First-principles data

At the DFT (r2SCAN) level, the (110) surface of LiAlSe2 (space group I-42d) (6.2 Å film) shows a surface energy of 0.56 J/m2.
At the hybrid DFT (HSE06) level, a neutral Mn vacancy in TaVMn (space group Imma) (36-atom cell) (remark: doubtful: the cells may be in different spin or electronic states, so their differences needn't come from the stated change) shows a density of states within about 0.4 eV of the Fermi level of 0.516 states/eV per atom.
According to BEEF-vdW, the (11-20) surface of Ca4Mg3 (space group R-3) (14.9 Å film) (remark: doubtful: it includes the strain energy of another functional's geometry) has a surface energy of 0.64 J/m2.
At the hybrid DFT (HSE06) level, the neutral lead vacancy (V_{Pb}) in a sheet of CaPb2Br6 (calcium lead bromide) (27-site supercell) shows a calculated widest gap near the Fermi level of 2.822 eV and a calculated gap between filled and empty levels of 1.230 eV.
At the hybrid DFT (HSE06) level, BaSiTe3 (space group P-1) shows a lattice constant a of 5.843 Å, a lattice constant b of 8.156 Å, a lattice constant c of 8.184 Å, a density of 4.803 g/cm³, a mean distance to the nearest neighbour of 2.702 Å and a shortest distance between two atoms of 2.476 Å.
According to DFT (PBEsol), the (110) surface of Ba5AuAg4 (space group P4/mmm) (11.3 Å film) has a density of states within about 0.2 eV of the Fermi level of 0.986 states/eV per atom.
According to hybrid DFT (HSE06), W substituting for Nb in NbAu (space group Cmme) (1 in 16) has a substitution energy of 0.78 eV.
At the DFT (PBEsol) level, indium incorporated on the calcium sublattice (In_{Ca}) in C2A (Ca2Al2O5) (space group No. 46) (substituted fraction x = 1/8) shows a net spin moment of the cell of 0.934 μB and a largest spin moment on one atom of 0.226 μB.
At the DFT (r2SCAN) level, the (100) facet of Sr-In-Sn compound Sr2InSn (space group No. 11) (slab thickness = 12.5 Å) shows a mean distance to the nearest neighbour of 3.175 Å, a distance between the film's outermost nuclei of 10.54 Å and a shortest distance between two atoms of 2.916 Å.
At the DFT (PBEsol) level, the (110) facet of V-Fe-Ga compound VFeGa (space group No. 107) (slab thickness = 18.1 Å) shows a work function of 4.75 eV.
According to PET-OMAD-S (machine-learned potential), HfRhAs (space group Pnma) has an energy of formation of -1.01 eV/atom.
At the DFT (r2SCAN) level, the Pd-Cu-Ag compound PdCu3Ag5 (space group No. 44) shows a volume of 15.2 Å³/atom.